Simulation summary

## free-standing (100) slab of antipolar orthorhombic (Pbca) Hf0.5Zr0.5O2 with 6 cation layers, indexed on a 10.0 × 5.2 × 5.1 Å cell, Hf and Zr in alternate planes, with 2 HCl taken up on each face per 27 Å² cell
HSE06 on r2SCAN+rVV10 geometries results
remark: not checked against measurements; sensitive to the arrangement of H; the k-mesh can miss a band edge
average ionization potential of the two surfaces: 8.64 eV
mean electron affinity of the two faces: 3.94 eV
computed energy band gap (counting any surface states): 4.70 eV

## t-HfO2 (001) slab in vacuum (P42/nmc, 6 cation layers), indexed on a 3.6 × 3.6 × 5.2 Å cell, with 1 × (O replaced by 2 Cl) on each face per 25 Å² cell
one-shot HSE06 on r2SCAN+rVV10 orbitals and geometries results
remark: not checked against measurements; it may have no barrier to the lower form; only metastable; the k-mesh can miss a band edge
average ionization potential of the two surfaces: 8.53 eV
mean electron affinity of the two faces: 3.91 eV